crystal, case, theory, remark, result
otherwise unpassivated Si(001)-(2×1), "reaction GeH2* → Ge* + H2(g) (elimination from an adsorbed fragment; the group's H leaves with one of its own H atoms) bridging neighbouring atoms of two dimers in one row (Si and Si), 2.36 nm² cell", RPBE//r2SCAN+rVV10, "not checked against measurements; a state with two lone dangling bonds may have a lower, spin-polarized form", energy of reaction to the separated products 0.36 eV; reaction energy with products still adsorbed 1.02 eV
Pca2_1 Hf0.5Zr0.5O2 (001) slab in vacuum (4 cation layers), "polar axis c, Hf and Zr in alternate planes, with 2 H2O taken up on each face and 1 × (H⁺ taken off on the positive face and H⁺ added on the negative face) per 26 Å² cell", one-shot HSE06 on r2SCAN+rVV10 orbitals and geometries, "not checked against measurements; rough, as the bare film leaves this phase", ΔE per cell for H2O uptake by the bare film (ΔE < 0 is favorable) -4.830 eV
"GaN (10-10) surface, otherwise clean", "reaction H2(g) + CH3* → H* + CH4(g) (exchange with a surface group; the molecule's H atom bonds to the surface group's C atom, and the rest of the molecule stays on the surface) at a surface Ga atom, a neighbouring N bears H, 1.32 nm² cell", r2SCAN+rVV10, -, transition-state interatomic distance of the H–C bond made in the reaction 1.41 Å; d(H–H) at the TS (bond cleaved) 1.03 Å; TS bond length of the Ga–C bond that is cleaved 2.15 Å; minimum possible magnitude of the imaginary frequency at the saddle point 1027 1/cm
gaseous Si(OEt)4, -, PBE0-D3(BJ), -, electric dipole moment 0.00 D; HOMO energy level -7.91 eV; theoretical ε_LUMO − ε_HOMO 7.79 eV; E_ZPVE 752.5 kJ/mol; standard molar entropy S°_m(298 K) 553 J/(mol K); harmonic IR peak position of the most intense band 1158 1/cm
the aqueous reaction Si(OH)(NH2)3 + H3PO4 → NH3 + Si(OH)(NH2)2(OP(O)(OH)2), "undissociated molecules at 1 mol/L in pure water, no explicit solvent", PBE0-D3(BJ)/SMD//B3LYP-D4, checked against only a few measurements, change in Gibbs energy on reaction at 25 °C -76.4 kJ/mol
amorphous In-Ga-Zn oxide (In:Ga:Zn = 1:1:2), "In atom (bonded to 5 O; 2.96 Å from the defect) at interstitial H (charge -1; as a hydroxyl; nearest metals Ga at 2.4 Å, In at 2.7 Å, In at 2.8 Å, Zn at 3.0 Å and In at 3.0 Å)", LAK on r2SCAN geometries, "such values missed their lab check, which had only other elements; a learned potential made the glass; it may ionize in a larger cell; metals trap two of the electrons, and in HSE06 such forms are almost never as stable as charge +1; includes a lasting rearrangement of the glass", indium-115 quadrupolar coupling C_Q -217 MHz
gaseous IrCp(CO)(NH3)⁺, "doublet, cation of: ammine(carbonyl)(cyclopentadienyl)iridium", ωB97X-D3(BJ), -, net atomic charge of iridium in the Hirshfeld scheme 0.19 e; charge on the Cp moiety from Hirshfeld population analysis 0.35 e; Hirshfeld partial charge on the carbonyl (CO) ligand 0.08 e; Hirshfeld charge of the ammine ligand 0.38 e; Hirshfeld spin population on the Ir atom 0.57; Hirshfeld spin population on the Cp ligand 0.29
diamond (C), "point defect Tc_C, in its lowest form at each charge", r²SCAN, -, "diagonal component of the isotropic elastic dipole tensor, P11 = P22 = P33 (charge state +1, EF at VBM, positive for lattice expansion) 38.2 eV"
P adatom on a freestanding 2H-MoTe2 monolayer, -, r2SCAN+rVV10, such values missed their lab check, (+2/+1) level relative to the valence band maximum -0.42 eV; (+2/+1) level's depth below the conduction band minimum 1.59 eV; (+2/+1) transition level referenced to vacuum -5.50 eV; (+1/0) level relative to the valence band maximum 0.00 eV; (+1/0) level's depth below the conduction band minimum 1.18 eV; (+1/0) transition level referenced to vacuum -5.08 eV
methylated amorphous SiO2 with 2.8 Si-CH3/nm² and 1.4 OH/nm² (model of SiOCH), "bis(ethylcyclopentadienyl)ruthenium adsorbed on a full inhibitor layer of (dimethylamino)dimethyl(octyl)silane (bound by SiMe2(nOct)(NMe2) + H* → SiC10H23* + C2H7N; 0.7 per nm²), 1.45 nm² cell, gas at 10 Pa", transition-state theory on optB88-vdW//r2SCAN+rVV10, not checked against measurements; one patch of a glass that a learned potential made; the slab may have a lower form; with estimated vibrations, "lg θeq for molecular adsorption at 250 °C, with no reactions considered -6.3"
"fluorinated β-Ga2O3(010), with 2.9 terminal F and 8.7 bridging F per nm²", surface F atom (bonded to 2 Ga; 0.2 Å below the surface's top heavy atom; one of 4 alike), HSE06 ΔSCF on r2SCAN+rVV10 geometries, "its lab check passed, but had no case like this; the surface is metastable, as it has a lower form", F 1s photoelectron peak position on a vacuum-referenced binding-energy scale calibrated with one experimental line 692.24 eV
"I adsorbed on clean Al(111), coverage 3.6 nm⁻²", "removal of one surface atom as AlI3(g), 0.83 nm² cell", r2SCAN+rVV10, not checked against measurements; an upper bound, "minimum removal energy over the sites sampled, any ligands coming from the surface 2.09 eV"
a-InGaZnO4, "O atom (bonded to 2 In and 2 Zn; 2.77 Å from the defect) at interstitial H (charge -1; as H on metal; nearest metals Zn at 1.6 Å, Ga at 1.9 Å, Zn at 2.7 Å, Zn at 3.0 Å and Zn at 3.6 Å)", LAK on r2SCAN geometries, such values missed their lab check; a learned potential made the glass; usually not the lowest form at this charge, ¹⁷O quadrupolar coupling constant C_Q -2.30 MHz
gas-phase reaction SiCl3OC(CH3)(CHC(CH3)(O)) → CH3C(O)CHCCH2 + SiCl3OH, -, transition-state theory on ωB97M(2)//PBE0-D3(BJ) with Lindemann falloff, the same calculation in ωB97M-V missed its lab check on main-group rates, log10 of the first-order rate constant in s⁻¹ at 300 °C under 100 Pa of N2 -13.5
gas-phase ion-pair formation e⁻ + Htriaz → triaz⁺ + H⁻ + e⁻, "parent molecule: 1,3-diisopropyltriazene, triaz: the neutral radical of the 1,3-diisopropyltriazenido ligand", ωB97M-V//ωB97X-D3(BJ), not checked against measurements, thermochemical threshold at 0 K 9.74 eV
amorphous InGaZnO_x (In/Ga/Zn molar ratio 3/1/1), "O atom (bonded to 4 In; 2.76 Å from the defect) at interstitial H (charge -1; as H on metal; nearest metals In at 1.9 Å, In at 2.1 Å, In at 2.9 Å, In at 3.2 Å and In at 3.7 Å)", r²SCAN, "not checked against measurements; a learned potential made the glass; usually not the lowest form at this charge; includes a lasting rearrangement of the glass; without the cell's charged background, about 0.2 eV higher per unit of positive charge; with the core hole its sign may differ", initial-state O 1s core-level shift (CLS) from the mean O binding energy in the defect-free film 0.20 eV; initial-state chemical shift of the O 1s XPS binding energy from the same atom's defect-free value -0.04 eV